DFT results

Compound; Space group; System; Functional; Remark; Result
B32 LiIn; -; structure optimized with r2SCAN; LAK + Boltzmann transport with a constant mean free path; "the same calculation in r2SCAN missed its lab check; the lattice has imaginary phonons at 295 K in one or more functionals; the mean Hall coefficient's sign depends on the scattering that is assumed"; low-field Hall coefficient R0 at T = 295 K -1.14 ×10⁻¹⁰ m³/C
hexagonal LaRhSn; #189; structure optimized with r2SCAN; PBEsol + Boltzmann transport with a constant relaxation time; the same calculation in r2SCAN missed its lab check on Hall coefficients for a constant mean free path; "low-field ordinary Hall constant at 295 K for a field applied along the a direction (positive if hole-like) -0.909 ×10⁻¹⁰ m³/C; ordinary weak-field Hall coefficient at 295 K with the field along the c axis (negative for electron-like carriers) 7.90 ×10⁻¹⁰ m³/C; ordinary Hall coefficient R0 in the weak-field limit at 295 K, averaged over directions (negative for electron-like carriers) 2.03 ×10⁻¹⁰ m³/C"
CsCl-type CaHg; -; structure optimized with r2SCAN; r2SCAN + spin-orbit coupling + Boltzmann transport with a constant mean free path; "the same calculation in r2SCAN missed its lab check; the mean Hall coefficient's sign depends on the scattering that is assumed"; low-field Hall coefficient R0 at T = 295 K 0.109 ×10⁻¹⁰ m³/C
tetragonal PdTl2; #140; structure optimized with r2SCAN; r2SCAN + spin-orbit coupling + Boltzmann transport with a constant relaxation time; "the same calculation in r2SCAN missed its lab check on Hall coefficients for a constant mean free path; the mean Hall coefficient's sign depends on the scattering that is assumed"; "low-field ordinary Hall constant at 295 K for a field applied along the a direction (positive if hole-like) 1.71 ×10⁻¹⁰ m³/C; ordinary weak-field Hall coefficient at 295 K with the field along the c axis (negative for electron-like carriers) -0.671 ×10⁻¹⁰ m³/C; ordinary Hall coefficient R0 in the weak-field limit at 295 K, averaged over directions (negative for electron-like carriers) 0.916 ×10⁻¹⁰ m³/C"